Calculated properties

When tetragonal La<sub>2</sub>ScInO in P4/mmm, no. 123 is calculated with DFT-r2SCAN, the electric field gradient V<sub>zz</sub> at La is 2.16 ×10²¹ V/m², the quadrupole asymmetry parameter for lanthanum is 0.15, the absolute value of eQV_zz/h at the lanthanum nucleus is 10.7 MHz, the position of the highest-frequency peak in the lanthanum NQR spectrum is 2.30 MHz, the electric field gradient V<sub>zz</sub> at Sc is -6.11 ×10²¹ V/m² and the quadrupole asymmetry parameter for scandium is 0.00.
When hexagonal NiAuO<sub>2</sub> in P6<sub>3</sub>/mmc, no. 194 is calculated with r2SCAN+U, the d(log moment)/d(log volume) is 1.03 and the bulk modulus B is 158 GPa.
We ran DFT-r2SCAN on PdAgAuSn2 in P4/nmm and found that its enthalpy of formation is -0.15 eV atom⁻¹.
When triclinic C<sub>6</sub>H<sub>9</sub>N<sub>7</sub>O<sub>3</sub> in P-1, no. 2 is calculated with r2SCAN+rVV10, the theoretical band gap is 2.40 eV.
We ran DFT-r2SCAN on monoclinic TlCr<sub>3</sub>V<sub>2</sub>S<sub>8</sub> in Cm, no. 8 and found that its DOS effective mass m<sub>d</sub>* of the conduction band is 9.6 m0, its conduction-band effective DOS at 300 K is 7.4e+20 per cm³, its gap to the next-higher conduction band in the same spin channel is 0.05 eV, its hole effective mass m<sub>h</sub>* is 2.1 m0, its valence band DOS mass is 1.6 m0 and its hole effective density of states (Nv) at 300 K is 5.1e+19 per cm³.
When trigonal Cs<sub>2</sub>PbF<sub>6</sub> in P-3m1, no. 164 is calculated with DFT-r2SCAN, the effective mass of electrons in the (001) plane is 1.1 m0 and the electron mass parallel to the c-axis is 1.3 m0.
We ran DFT-HSE06 on rhombohedral SrFe<sub>2</sub>O(BO<sub>3</sub>)<sub>2</sub> in R32, no. 155 and found that its theoretical band gap is 4.56 eV.
We ran r2SCAN+rVV10 on Ga7Te10 in R32 and found that its bulk modulus B is 25 GPa.